First-principles data

compound	symmetry	method	net magnetization [Bohr magnetons per atom]
cubic AlSiAsTe	F-43m, #216	hybrid DFT (HSE06)	0.00